Calculated properties

| formula | symmetry | case | functional | remark | substitution energy [eV] |
|---|---|---|---|---|---|
| TiPt5P | P4/mmm | Te_P, substitution level 1/4 | PET-OMat-S (machine-learned potential) | - | 2.25 |
| AgNCO | P2_1/m | Ca_Ag, substitution level 1/8 | optB88-vdW | doubtful: it includes the strain energy of another functional's geometry | -3.85 |
| Cd3SSe2 | Cc | P_S, substitution level 1/6 | GGA-PBEsol | - | 2.25 |
| Ba2Ti13O22 | Cmce | F_O (site 5 of 7), substitution level 1/44 | BEEF-vdW | - | 0.49 |
| Pd2CuSn | P4/mmm | Bi_Sn, substitution level 1/8 | r2SCAN+SOC | doubtful: it includes the strain energy of another functional's geometry | 1.44 |
| SrMgZn | P-6m2 | Cu_Zn, substitution level 1/12 | GGA-PBEsol | doubtful | 0.33 |
| ScAuSnS2Se | Cmcm | Cl substituting for Se, 1 in 6 | r2SCAN+D3(BJ)-ATM | doubtful | -0.56 |
| Pd2Ag7 | P-62m | Li_Ag (13-fold site), substitution level 1/21 | r2SCAN+rVV10 | doubtful: it includes the strain energy of another functional's geometry | -0.42 |
| B11 TiAg | - | Cd_Ti, substitution level 1/16 | PET-MAD-S 1.6 (machine-learned potential) | - | 0.63 |
| Ti3NbGe5Si3 | P2 | Cu_Ge (next to 4 Ge, 1 Nb, 5 Si and 4 Ti), substitution level 1/15 | r²SCAN | - | 0.75 |
| TaMnB4 | P6/mmm | Cu_Mn, substitution level 1/8 | PET-OMat-S (machine-learned potential) | - | 2.27 |
| AgCd2InS4 | Cm | Bi_S (next to 1 Ag, 1 Cd and 2 In), substitution level 1/16 | GGA-PBEsol | - | 2.01 |
| FeB4 | Pnnm | Ni_Fe, substitution level 1/8 | rev-vdW-DF2 | doubtful: it includes the strain energy of another functional's geometry | 1.52 |
| CsSr2Nb3O10 | P4/mmm | Ta_Nb (6-fold site), substitution level 1/6 | DFT-LDA | doubtful: it includes the strain energy of another functional's geometry | -0.54 |
| Sc2VO5 | I-4 | Nb_V (4-fold site), substitution level 1/5 | r²SCAN | doubtful | -0.57 |
| NbW3Se7Te | P3m1 | P_Se (site 4 of 7), substitution level 1/21 | r2SCAN+D3(BJ) | - | 1.54 |
| TiAl3-type Pd3In | I4/mmm | Re_In, substitution level 1/8 | DFT-LDA | doubtful: it includes the strain energy of another functional's geometry | 2.56 |
| TiMo3Se8 | P-6m2 | I substituting for Se (site 2 of 4), 1 in 24 | r²SCAN | doubtful: it includes the strain energy of another functional's geometry | 1.60 |
| V3Cr2 | I4/mmm | Fe substituting for Cr, 1 in 10 | MACE-MPA-0 (machine-learned potential) | - | -0.25 |
| AlB4P3As2 | R3m | O_P (site 1 of 3), substitution level 1/12 | GGA-PBEsol | - | -0.58 |
| Ta3Al | Pm-3n | Zr_Ta, substitution level 1/24 | SevenNet-l3i5 (machine-learned potential) | - | 0.26 |
| Cu2In3 | P-3m1 | Cd_In (11-fold site), substitution level 1/18 | GGA-PBEsol | - | -0.18 |
| Ta2WMoS8 | Imm2 | Br substituting for S (site 4 of 4), 1 in 16 | PET-OMat-S (machine-learned potential) | doubtful: it includes the strain energy of another functional's geometry | 1.04 |
| wurtz-stannite Ag2CdSiS4 | - | Cl_S (site 1 of 3), substitution level 1/16 | GGA-PBEsol | - | 1.12 |